Calculated properties

formula  space group  theory  remark  result
CaSbAsO6  #149  vdW-DF  doubtful  hole effective mass (harmonic mean over directions) 3.735 m_0
Au4AgPd  #12  DFT-PBEsol  -  E_f -0.08 eV/atom
Y3Pt3Sn  #63  MACE-MPA-0 (machine-learned potential)  without LO-TO splitting  highest Γ-point phonon frequency 162 1/cm
Zn3S2Se  #115  B3LYP  -  calculated bandgap 3.13 eV